BaLaSi2 (Cmcm) was studied in HISS, where its DOS near EF (about ±0.2 eV) equals 0.524 states/eV per atom. GeSiTi2V2 (P4mm) was studied in DFT (LDA), where its DOS near EF (about ±0.2 eV) equals 0.550 states/eV per atom. Cu3GeY (P4mm) was studied in DFT-PBEsol, where its DOS near EF (about ±0.2 eV) equals 0.487 states/eV per atom, its Hill shear modulus equals 48.62 GPa, its Young's modulus (Voigt–Reuss–Hill average) equals 127.8 GPa, its C11 equals 184.5 GPa, its C12 equals 51.31 GPa and its C13 equals 97.51 GPa. 1T-TaSe2 (P-3m1) (+2% uniaxial strain along [1-100], other dimensions held) was studied in HSE06+D3(BJ), where its DOS near EF (about ±0.2 eV) equals 0.399 states/eV per atom, its average vF equals 6.733 10⁵ m/s, its strain energy equals 4.425 meV atom⁻¹ and its tension-positive uniaxial stress equals 3.428 GPa. Au2Si5Sr2Zn (Amm2) (uniaxial strain ∥ [100]: +1%) was studied in mBEEF, where its DOS near EF (about ±0.2 eV) equals 0.358 states/eV per atom, its strain energy equals 0.422 meV atom⁻¹ and its tension-positive uniaxial stress equals 0.707 GPa. Within LAK, Heusler AlMnRh2 is found to have a DOS near EF (about ±0.2 eV) of 0.495 states/eV per atom, an average vF of 4.161 10⁵ m/s, a spin polarization near the Fermi level of 46.13 % and a largest local magnetic moment (spin contribution) of 3.915 Bohr magnetons. Within WC, La2PTe (R-3m) (on the lattice of La2AsTe) is found to have a DOS near EF (about ±0.2 eV) of 0.490 states/eV per atom and an average vF of 4.651 10⁵ m/s. Ag2CuIn (I4/mmm) (in the Pd2CuIn lattice) was studied in DFT (LDA), where its DOS near EF (about ±0.2 eV) equals 0.253 states/eV per atom and its average vF equals 13.70 10⁵ m/s. Within optB88-vdW, WTi3CN (Amm2) is found to have a DOS near EF (about ±0.2 eV) of 0.540 states/eV per atom. ScHf3N2S2 (P3m1) was studied in rev-vdW-DF2, where its DOS near EF (about ±0.2 eV) equals 0.358 states/eV per atom. Pd5RhV2 (I4/mmm) was studied in DFT (LDA), where its DOS near EF (about ±0.2 eV) equals 1.176 states/eV per atom, its spin polarization near the Fermi level equals 72.79 % and its largest local magnetic moment (spin contribution) equals 0.886 Bohr magnetons. V2Mo (P-3m1) was studied in SCAN, where its DOS near EF (about ±0.2 eV) equals 1.089 states/eV per atom and its average vF equals 3.502 10⁵ m/s. Sc3CoIn2 (P4/mmm) was studied in hybrid DFT (HSE06), where its DOS near EF (about ±0.2 eV) equals 0.269 states/eV per atom, its spin polarization near the Fermi level equals 7.29 %, its Hill shear modulus equals 50.31 GPa, its Young's modulus (Voigt–Reuss–Hill average) equals 124.5 GPa, its C11 equals 123.1 GPa and its C12 equals 56.41 GPa. AgAlCu2 (P4mm) was studied in WC, where its DOS near EF (about ±0.2 eV) equals 0.266 states/eV per atom and its average vF equals 10.99 10⁵ m/s. AuBa (P63/mmc) was studied in DFT (LDA), where its DOS near EF (about ±0.2 eV) equals 0.608 states/eV per atom and its average vF equals 5.060 10⁵ m/s. CaCo4Ge4Sr (Cmmm) was studied in hybrid DFT (HSE06), where its DOS near EF (about ±0.2 eV) equals 0.218 states/eV per atom. Within DFT (LDA), Sb2Zr (P4/nmm) is found to have a DOS near EF (about ±0.2 eV) of 0.413 states/eV per atom. Pd5Sn (R32) was studied in vdW-DF3-opt2, where its DOS near EF (about ±0.2 eV) equals 0.648 states/eV per atom. Ag3AuGa2La2Mg2 (C2) was studied in TM (remark: doubtful: the cell isn't fully relaxed), where its DOS near EF (about ±0.2 eV) equals 0.620 states/eV per atom. Within DFT (r2SCAN), CrMgO2 (P4/mmm) (remark: not the ground state) is found to have a DOS near EF (about ±0.2 eV) of 0.208 states/eV per atom, an average vF of 4.676 10⁵ m/s, a spin polarization near the Fermi level of 91.42 % and a largest local magnetic moment (spin contribution) of 3.442 Bohr magnetons. Within HISS, CuSb2Sn (Cmmm) is found to have a DOS near EF (about ±0.2 eV) of 0.420 states/eV per atom. zeta′-Au5Sn (uniaxial strain ∥ [0001]: +1.5%) was studied in DFT-PBEsol, where its DOS near EF (about ±0.2 eV) equals 0.264 states/eV per atom. Nb4Rh (R-3m) was studied in optB86b-vdW, where its DOS near EF (about ±0.2 eV) equals 0.905 states/eV per atom. IrCoAl2 (Fm-3m) was studied in DFT-PBEsol, where its DOS near EF (about ±0.2 eV) equals 0.436 states/eV per atom, its average vF equals 3.412 10⁵ m/s, its direction-averaged Drude plasma frequency equals 4.303 eV and its bulk resistivity × MFP, directional mean equals 16.28 10⁻¹⁶ Ω m². Within DFT-PBEsol, PdRhY2 (P4/mmm) is found to have a DOS near EF (about ±0.2 eV) of 0.608 states/eV per atom, an average vF of 5.216 10⁵ m/s, a Hill shear modulus of 34.58 GPa, a Young's modulus (Voigt–Reuss–Hill average) of 93.81 GPa, a C11 of 149.8 GPa and a C12 of 91.49 GPa. Within TASK, Ga2HfZr3 (Fmm2) is found to have a DOS near EF (about ±0.2 eV) of 0.830 states/eV per atom. BaSe2Te (P4mm) (ε_biax = -2% in the (001) plane) was studied in HSE03 (remark: doubtful: the k-mesh, or the interpolation on it, may be too coarse), where its DOS near EF (about ±0.2 eV) equals 0.163 states/eV per atom. Within BLYP, CoNi7 (Fm-3m) is found to have a DOS near EF (about ±0.2 eV) of 1.520 states/eV per atom, a spin polarization near the Fermi level of -80.97 % and a largest local magnetic moment (spin contribution) of 1.660 Bohr magnetons. Within DFT (r2SCAN), F2Mg2Te (I4/mmm) is found to have a DOS near EF (about ±0.2 eV) of 0.116 states/eV per atom. Sb4Ta (C2/c) (in the VSb4 lattice) was studied in hybrid DFT (HSE06) (remark: doubtful: it relaxed to a cell whose proportions differ from the given one's by over 8%), where its DOS near EF (about ±0.2 eV) equals 0.426 states/eV per atom. LaS4Sc3 (Pm-3m) was studied in DFT-PBEsol, where its DOS near EF (about ±0.2 eV) equals 0.555 states/eV per atom. Zr6WPt (I4/mmm) was studied in AM05, where its DOS near EF (about ±0.2 eV) equals 1.094 states/eV per atom.